crystal; space group; case; method; remark; ⁶⁹Ga isotropic hyperfine coupling [MHz]; dipolar hyperfine coupling T(⁶⁹Ga) (A∥ = A_iso + 2T) [MHz]
zinc-blende gallium arsenide; F-43m; W_i, charge +2, spin 1, about C3v symmetry, nucleus: Ga with 4 As at 2.44 to 2.48 Å, 4.72 Å from the atom with the most spin, mean of 6 alike; hybrid DFT (HSE06); the isotropic part lacks core polarization; 7.20; 0.76
wurtzite gallium nitride; -; Fe_Ga-F_N, charge +1, spin 2, about Cs symmetry, nucleus: Ga with 4 N at 1.94 to 1.96 Å, 2.88 Å from the atom with the most spin, mean of 2 alike; DD-PBE0 on HSE06 geometries; the isotropic part lacks core polarization; 9.58; 0.87
β-gallium(III) oxide; C2/m; Nb_Ga, charge +1, spin 1/2, on the Ga site with 6 O at a mean 2.00 Å, about Cs symmetry, nucleus: Ga with 6 O at 1.92 to 2.08 Å, 3.12 Å from the atom with the most spin, mean of 2 alike; hybrid DFT (HSE06); the isotropic part lacks core polarization; 199; 2.43